According to DFT (r2SCAN), melt-quenched amorphous Si–Y–O–N (22.3 at.% Si, 16.8 at.% Y, 43.3 at.% O and 17.7 at.% N) (remark: a learned potential made the glass) has a form. energy of -2.726 eV per atom.
At the DFT (r2SCAN) level, a-MoTiNbP (atomic ratio Mo:Ti:Nb:P = 58:16:12:14) (remark: a learned potential made the glass; this method failed its lab check) shows an overall thermal conductivity λ at 300 K of 5.82 W/m·K, a ke (T = 300 K) of 5.12 W/m·K and a vibrational contribution to the thermal conductivity at 300 K of 0.70 W/m·K.